| crystal | space group | system | method | remark | result |
|---|---|---|---|---|---|
| alpha-quartz silicon dioxide | - | Mg_Si–F_i center, q = -2, S = 1/2, approximately C1 symmetry | PBEsol on HSE06 geometries | - | total net spin on fluorine atoms 0.14 electrons; total net spin on magnesium atoms 0.00 electrons; total net spin on oxygen atoms 0.87 electrons; total net spin on silicon atoms -0.01 electrons |
| InGaZnO4 (indium gallium zinc oxide) | #10 | F_i–H_i center, Ga/Zn row ordering, +1 charge state, spin-1/2, near-C1 symmetry | PBEsol on HSE06 geometries | a lower, rearranged state exists | total net spin on fluorine atoms 0.02 electrons; total net spin on gallium atoms -0.01 electrons; total net spin on hydrogen atoms 0.00 electrons; total net spin on indium atoms 0.00 electrons; total net spin on oxygen atoms 0.95 electrons; total net spin on zinc atoms 0.05 electrons |